Simulation summary

| Formula | Space group | Theory | Result |
|---|---|---|---|
| Ni2Al | Pnma | r²SCAN | mean Bader charge (Ni) -0.99 e; mean Bader charge (Al) 1.97 e |
| KTeOF3 | #4 | r²SCAN | mean Bader charge (K) 0.90 e; mean Bader charge (Te) 2.54 e; mean Bader charge (O) -1.20 e; mean Bader charge (F) -0.75 e |
| YMg12 | #139 | r²SCAN | mean Bader charge (Y) 1.35 e; mean Bader charge (Mg) 0.65 e |
| Mg2HfIn | #123 | r²SCAN | mean Bader charge (Mg) 1.40 e; mean Bader charge (Hf) -0.64 e; mean Bader charge (In) -2.16 e |
| VCr3Ga2C2 | P3m1 | r²SCAN | mean Bader charge (V) 1.21 e; mean Bader charge (Cr) 0.96 e; mean Bader charge (Ga) -0.45 e; mean Bader charge (C) -1.60 e |
| Ba3SrSn4O12 | #47 | r²SCAN | mean Bader charge (Ba) 1.58 e; mean Bader charge (Sr) 1.65 e; mean Bader charge (Sn) 2.60 e; mean Bader charge (O) -1.40 e |
| Pb4SeBr6 | #44 | r²SCAN+rVV10 | mean Bader charge (Pb) 1.16 e; mean Bader charge (Se) -0.88 e; mean Bader charge (Br) -0.63 e |
| Y3Ag | #71 | r²SCAN | mean Bader charge (Ag) -2.17 e |